Calculated properties

Compound & System & Theory & Remark & Quadrupole coupling C_Q of ¹⁷O [MHz] \\
\hline
amorphous 2:1:1 indium-gallium-zinc oxide & O atom (bonded to 3 In at 2.05 to 2.11 Å), pristine, quenched model 3 & r²SCAN with semicore states & such values missed their lab check; a learned potential made the glass & 5.30 \\